Computed values

Cs2PtC2 in P-3m1 / Boltzmann equation in r2SCAN / share of the lattice thermal conductivity that is tunnelling between modes at 300 K by the Boltzmann equation in r2SCAN: 2.85 % / ratio of the best direction's lattice thermal conductivity to the worst's at 300 K by the Boltzmann equation in r2SCAN: 13.77 / lattice thermal conductivity in its worst direction at 300 K by the Boltzmann equation in r2SCAN: 1.12 W/(m K) / mean width of the phonons, as a share of their frequency, at 300 K by the Boltzmann equation in r2SCAN: 2.76 % / mean lattice thermal conductivity at 300 K by the Boltzmann equation in r2SCAN: 5.90 W/(m K) / mean lattice thermal conductivity in r2SCAN at 300 K in grains of 50 nm: 4.4 W/(m K)
In4Sb2S9 in P-3c1 / HSE06 hybrid DFT / volume: 23.3 Å³ per atom
MnNiAl2 in P4/mmm, wavelength: 633, thickness: 10 / r2SCAN, for the best-conducting or the mean polarisation (remark: above a zero of ε1 at 2.09 eV that is too damped to count) / energy of the lowest plasmon for the best-conducting or the mean polarisation: 18.40 eV
chalcopyrite CdSiAs2 in I-42d / Boltzmann equation in r2SCAN+rVV10 / share of the lattice thermal conductivity that is tunnelling between modes at 300 K by the Boltzmann equation in r2SCAN: 2.00 % / ratio of the best direction's lattice thermal conductivity to the worst's at 300 K by the Boltzmann equation in r2SCAN: 1.13 / lattice thermal conductivity in its worst direction at 300 K by the Boltzmann equation in r2SCAN: 6.87 W/(m K) / mean width of the phonons, as a share of their frequency, at 300 K by the Boltzmann equation in r2SCAN: 1.00 % / mean lattice thermal conductivity at 300 K by the Boltzmann equation in r2SCAN: 7.45 W/(m K) / mean lattice thermal conductivity in r2SCAN with dispersion forces at 300 K in grains of 20 nm: 1.708 W/(m K)
Li5Ca3Ag2 in P4/mbm / r2SCAN meta-GGA / formation energy: -0.11 eV per atom
Li3LuI6 in C2 / HSE06 hybrid DFT / calculated band gap: 4.46 eV
LaY3S6 in P21/m / derived from AMSET without the carriers' screening of phonons (r2SCAN's bands fitted to HSE06's, with spin-orbit coupling), and from the phonons' Boltzmann equation (r2SCAN+rVV10) / peak figure of merit with electrons at 600 K for the lattice scaled from 300 K: 0.077
Y3CuO in Cmcm / r2SCAN, from the optical spectrum / plasma energy of the free electrons: 2.51 eV
TlTiTaO5 in Pnma / r2SCANh / calculated band gap: 3.77 eV
BiAuO2 in P21/m / MPB, on r2SCAN with the gap of HSE06 / shortest wavelength at which a waveguide's dispersion is anomalous: 771 nm
ψ-Au3In2 / r2SCAN meta-GGA / spin polarisation of the current, negative for the minority spin: 0.00 % / lowest plasma frequency of any direction: 6.25 eV / highest plasma frequency of any direction: 7.17 eV / resistivity times mean free path: 12.8 10⁻¹⁶ Ω m² / resistivity times mean free path, along the best axis: 11.8 10⁻¹⁶ Ω m² / resistivity times mean free path, along the worst axis: 15.2 10⁻¹⁶ Ω m²
Li2SrPbO4 in I-42m / the Bethe-Salpeter equation for an X-ray absorption spectrum (on r2SCAN's bands) / cross-section at the first peak of the O K edge by the Bethe-Salpeter equation: 2.07 Mb
Bi2NiO6 in P42/mnm, temperature: 300, mass of: O, mass: 64.0 / Boltzmann equation in r2SCAN+U, with O's mass set to 64 / mean width of the phonons, as a share of their frequency, at 300 K by the Boltzmann equation in r2SCAN+U, with one element's mass changed: 1.30 % / share of the lattice thermal conductivity that is tunnelling between modes at 300 K by the Boltzmann equation in r2SCAN+U, with one element's mass changed: 5.00 % / share of the heat-carrying phonons' scattering that is by four-phonon collisions at 300 K by the Boltzmann equation in r2SCAN+U, with one element's mass changed: 16.0 % / free path beyond which half of the heat is carried at 300 K by the Boltzmann equation in r2SCAN+U, with one element's mass changed: 24.7 nm
Li2AgPS4 in Pmn21 / r2SCAN meta-GGA / bulk modulus: 40 GPa
Pt3S2 in R32, (10-14) surface plane / r2SCAN meta-GGA (remark: perhaps lowered by a distortion) / surface energy: 0.25 J/m²
Ga3AlP4 in I-42m / r2SCAN+rVV10 (remark: without LO-TO splitting) / highest zone-center phonon frequency: 449 cm⁻¹